r²SCAN run on ordered SrHf0.875Zr0.125N2 (No. 12), (12-1) surface finished: ionization energy = 2.92 eV
r²SCAN run on NdCuAg (C2/m), neutral Cu vacancy (remark: 4f moments left out) finished: net moment change per monovacancy (ΔM_vac) = 0.00 Bohr magnetons